A P atom (bonded to 3 H, and to Hf of the surface) of intact adsorbed PH3 on hydroxylated monoclinic HfO₂(001) surface (7.6 bridging OH/nm²) (adsorption density 0.95 nm⁻²) was studied in r²SCAN ΔSCF on r²SCAN+rVV10 geometries (remark: not checked against measurements), where its P 2p3/2 BE shift from P with 3 bonded H neighbors in PH₃ vapor equals -0.47 eV, its initial-state P 2p3/2 chemical shift referenced to P bonded to 3 H atoms in the free PH₃ molecule equals 1.09 eV and its final-state relaxation contribution to the P 2p3/2 chemical shift from phosphorus bonded to 3 hydrogen atoms in the free PH₃ molecule equals -1.56 eV.
A P atom (bonded to N and 2 Ta of the surface) of reacted PCl3 (split into P (on N and Ta) and 3 × Cl (on Ta)) on clean c-TaN(100) with a distorted structure (adsorption density 0.65 nm⁻²) was studied in r²SCAN ΔSCF on r²SCAN+rVV10 geometries (remark: not checked against measurements; the thin slab distorts; the surface is metastable, as it has a lower form; the slab is probably too thin, so it may be 0.4 eV off; other products may be lower), where its shift in P 2p3/2 core ionisation energy (binding energy plus adsorbate-free surface work function) relative to phosphorus attached to 3 Cl in PCl₃ gas equals -7.60 eV, its P 2p3/2 binding-energy shift excluding final-state relaxation, with the pre-adsorption surface work function added (reference: P bonded to 3 Cl in gas-phase PCl₃) equals -4.11 eV and its final-state (FS) term of the P 2p3/2 CLS (ref. P bound to 3 Cl in PCl₃ gas, adsorbate-free surface WF added) equals -3.49 eV.